{"compound": "WAsOF7", "space_group": "P1", "method": "r²SCAN+D4", "E_f [eV/atom]": -2.6}
{"compound": "CsTlY2Te4", "space_group": "P63/mmc", "method": "r²SCAN+rVV10", "E_f [eV/atom]": -1.5}
{"compound": "YbTaO2N", "space_group": "Pnma", "method": "r²SCAN", "E_f [eV/atom]": -2.6}
{"compound": "MoSiO5", "space_group": "P4/nmm", "method": "r²SCAN", "E_f [eV/atom]": -2.4}